CoCu8 (space group I4/mmm) / GGA-PBEsol / formation energy: 0.08 eV per atom
Cs2YAgBr6 (space group Fm-3m) / r²SCAN (remark: without LO-TO splitting) / highest zone-center phonon frequency: 194 cm⁻¹
KZrF5 (space group Immm) / GGA-PBEsol / computed band gap: 6.14 eV
AcLaTl2Se3S (space group Pm) / SG4 / computed band gap: 1.55 eV